Simulation summary

| compound | symmetry | system | method | remark | enthalpy with the P42/mnm phase taken as zero [meV per atom] |
|---|---|---|---|---|---|
| CSe$_{2}$ | P4$_{2}$/mnm | optimized under 3 GPa with P41212 as input | PBEsol | doubtful: it includes the strain energy of another functional's geometry | 0.34 |